Computed values

hybrid DFT (HSE06) gives the Ge_C defect in diamond (carbon) (ground-state configuration in each charge state) a change in formation energy at a hydrostatic volume change of -1.5% (charge 0) of 483 meV, a change in formation energy at a hydrostatic volume change of +1.5% (charge 0) of -471 meV, a change in formation energy at -2% biaxial strain in the (001) plane (charge 0) of 1143 meV, a change in formation energy at +2% biaxial strain in the (001) plane (charge 0) of -1096 meV, a change in formation energy at -1% strain under uniaxial stress along [110] (charge 0) of 279 meV and a change in formation energy at +1% strain under uniaxial stress along [110] (charge 0) of -275 meV.
LAK on r²SCAN geometries gives a Zn atom (bonded to 5 O at 1.88 to 2.32 Å) in amorphous multicomponent oxide with In, Ga and Zn cations in a mole ratio of 1:2:1 (pristine, quenched model 2) (remark: such values missed their lab check; a learned potential made the glass) a quadrupole coupling C_Q of ⁶⁷Zn of -23.8 MHz.
HSE06 on r²SCAN+rVV10 geometries gives an NbOI2-type monolayer of NbOI2 (relaxed from a polar start) (remark: not checked against measurements) an in-plane 2D polarization of 111 pC/m and an effective charge of a metal atom over its polar displacement of 9.4 e.
r²SCAN+rVV10 gives vacancy-compensated Al-doped ZrO2 in the antipolar Pbca structure, 6.25% Al on cation sites, 1.56% V_O on O sites (epitaxial constraint: polar phase (111), biaxial strain +2%, orientation of lowest energy for this phase, 1 SQS, Zr30Al2O63) a mean Bader charge of Al of 2.59 e, a mean Bader charge of Zr of 2.69 e and a mean Bader charge of O of -1.36 e.
PBEsol ΔSCF on r²SCAN+rVV10 geometries gives an Al atom (in C2H6Al; bonded to 2 C, and to 2 O of the surface) of the adsorbed product of the step O-H* + AlMe3 → O-AlMe2* + CH4 on amorphous InGaZnO4 with 6.9 OH groups/nm² (θ = 0.86 nm⁻²) (remark: not checked against measurements; one small patch, and a learned potential made the glass; the surface is metastable, as it has a lower form; the product may have lower forms) a core-level Al 2p3/2 binding-energy shift (relative to Al bonded to 3 C in gaseous AlMe3) of -1.94 eV.
r²SCAN+rVV10 gives one HCl molecule in amorphous SiO2 with one OH group to six Si (modelled as Si36O75H6) (at one cell's bottleneck, centred 2.42 Å from the nearest atom of the undisturbed glass, closest contact H to O 2.29 Å) (remark: not checked against measurements; the glass is a bond-switching model; a lower path may be missing) a barrier to permeation (highest point of the easiest path through the glass, relative to the free gas) of 0.30 eV, a barrier to diffusion (highest point of the easiest path through the glass, relative to the lowest site) of 0.85 eV and a zero-point correction to the barrier to permeation of 0.05 eV.
RPBE//rev-vdW-DF2 gives Mo(110) with adsorbed MoO(C2H4)Cl3 (remark: the same calculation in rev-vdW-DF2 missed its lab check; some starts fell apart, so it may be short-lived) a formation energy (against Mo(s), CH4(g), HCl(g), H2O(g) and H2(g)) of -1.75 eV.
LC-ωPBE-D3(BJ)/SMD//B3LYP-D4 predicts that acidic Si–O hydrolysis (cluster: Si(OH)2F-OSiH3, model for: SiO2, etchant: aq. H3O⁺) (4 added explicit waters, c(etchant) = 1 mol/L, along the associative path) (remark: this method missed its lab check; probably too high, as the hydronium must stay beside the bond) has a Gibbs energy of the reactant complex relative to the separated reactants (25 °C) of 18.2 kJ/mol, a Gibbs energy of the first transition state relative to the separated reactants (Si-O forms, 25 °C) of 56.3 kJ/mol, a Gibbs energy of the first intermediate relative to the separated reactants (adduct, 25 °C) of 45.0 kJ/mol, a Gibbs energy of the second intermediate relative to the separated reactants (adduct, 25 °C) of 65.7 kJ/mol, a Gibbs energy of the third transition state relative to the separated reactants (H transfer, 25 °C) of 70.6 kJ/mol and a Gibbs energy of the third intermediate relative to the separated reactants (adduct, 25 °C) of 63.1 kJ/mol.
HSE06 on r²SCAN+rVV10 geometries predicts that zinc and hafnium co-doped AlN, rocksalt phase, at 8.33% and 8.33% of the cation sites, respectively (fully relaxed Al40Zn4Hf4N48 supercell, one special quasi-random structure) (remark: not checked against measurements) has a highest filled level relative to the wurtzite phase's (aligned at the anions) of 0.31 eV and a lowest empty level relative to the wurtzite phase's (aligned at the anions) of 0.01 eV.
rev-vdW-DF2 predicts that the conversion of adsorbed CH3N(CH2)CH2CN(CH3)CH3 and adsorbed oxygen into adsorbed CH3N(CH)CH2CN(CH3)CH3 and adsorbed OH on Ni(111) (remark: this method missed its lab check) has an activation barrier from the separately adsorbed reactants of 1.37 eV.
DD-PBE0 on HSE06 geometries gives the N_O defect in θ-aluminum(III) oxide (C2/m, monoclinic) (charge +2, spin 1/2, on the O site with 3 Al at a mean 1.83 Å, about C1 symmetry, nucleus: Al with 5 O at 1.85 to 2.01 Å and 1 N at 2.08 Å, 2.08 Å from the atom with the most spin) a quadrupole coupling eQVzz/h of ²⁷Al of -2.75 MHz and a net spin on the atom (in its Voronoi cell) of -0.001 electrons.
rev-vdW-DF2 predicts that the band of the Ge-H stretch of GeH3 bonded to Si (one mode per cell) at the reacting site after the step GeH4(g) → GeH3* + H* (at the two atoms of one dimer (bare Si and bare Si)) on clean Si0.5Ge0.5(001)-2×1 (cell area 2.5 nm²) (remark: not checked against measurements; the product may have lower forms) has an infrared intensity (per cell, field normal to the surface) of 25 km/mol.